| Crystal | Symmetry | System | Theory | Remark | Result |
|---|---|---|---|---|---|
| GaZnTiAl | Pmmm, no. 47 | - | HSEsol | - | volume 14.6 Å³/atom |
| LaKO2 | P63/mmc, no. 194 | - | PBEsol | - | static dielectric constant ε0 17.9 |
| ScMgS2 | R-3m, no. 166 | - | SCAN | - | volume 17.7 Å³/atom |
| ordered Cd0.8Hg0.2Se | R3m, no. 160 | - | MACE-MPA-0+D3(BJ) (machine-learned potential) | - | G_VRH 10.79 GPa; Hill-averaged Young's modulus 29.91 GPa; C11 62.97 GPa; C12 35.93 GPa; C13 31.77 GPa; C33 66.86 GPa |
| Al2La6O | Fm-3m, no. 225 | +1.5% uniaxial deformation along [110] | r2SCAN | - | volume 29.0 Å³/atom |
| ordered Mg0.4Cd0.6S | Imm2, no. 44 | +1% (100) biaxial strain | HISS | - | calculated E_gap 3.12 eV |
| CuCrTe4 | P2/m, no. 10 | -3% (100) biaxial strain | r2SCAN | without LO-TO splitting | top zone-centre optical mode 255 1/cm |
| InIrTiMg | F-43m, no. 216 | - | r2SCAN | - | incompressibility 148 GPa |
| CdBaOSe | P63mc, no. 186 | lattice parameters set to BaCdOS values | DD-RSH-CAM | - | calculated minimum direct energy gap 3.357 eV |
| gahnite (Al2ZnO4) | - | -2.25% uniaxial deformation along [111] | HSE06 | - | calculated E_gap 5.93 eV |
| ZrCu2P2 | P-3m1, no. 164 | +4.5% uniaxial deformation along [0001] | PBEsol | without LO-TO splitting | top zone-centre optical mode 340 1/cm |
| Sc6SiGeC2 | Fm-3m, no. 225 | +0.8% (001) biaxial strain | HSE06 | - | density of electronic states g(E) within roughly 0.2 eV on either side of the Fermi level 0.393 states/eV per atom; energy difference ΔE with respect to the unstrained lattice 2.028 meV/atom; mean in-plane normal stress in the tension-positive convention 2.280 GPa |
| MgScCu4 | F-43m | - | HSE06 | - | formation energy per atom -0.21 eV atom⁻¹ |
| ordered MgS0.8Te0.2 | I-4m2, no. 119 | - | SevenNet-0 (machine-learned potential) | - | min. optical phonon freq. at Γ (imag. as negative) 47.25 1/cm |
| ZnTi2N MAX phase | - | +1% (0001) biaxial strain | r2SCAN | - | cell parameter a 3.034 Å; unit cell dimension c 13.24 Å; calculated density 5.508 g/cm3; mean nearest-neighbour (NN) spacing 2.259 Å; shortest center-to-vertex distance in the N coordination polyhedron 2.076 Å; distance from N to its farthest first-shell neighbor 2.076 Å |
| Al2VF4 | I4/mmm, no. 139 | lattice parameters set to VTl2F4 values | r2SCAN | - | density of electronic states g(E) within roughly 0.2 eV on either side of the Fermi level 0.554 states/eV per atom; spin polarization P close to the Fermi level 73.98 %; largest local spin magnetic moment μ_spin 1.849 μ_B |